Computed values

a-InGaZnO₄ cooled at a rate of 3 × 10¹² K/s, O atom (bonded to 2 In and 1 Zn; 3.65 Å from the defect) at an O vacancy holding one H (charge +1; as H on metal; the missing O was bonded to 2 In and 1 Zn; nearest metals Zn at 2.1 Å, In at 2.1 Å, In at 2.1 Å, Ga at 3.0 Å and Zn at 3.5 Å) / r²SCAN (remark: not checked against measurements; a learned potential made the glass; without the cell's charged background, about 0.2 eV higher per unit of positive charge; with the core hole its sign may differ) / initial-state contribution to the O 1s binding energy shift from the average over O atoms in the defect-free film: -0.17 eV / ΔE_B(O 1s, initial state) with respect to the same site in the defect-free cell: -0.03 eV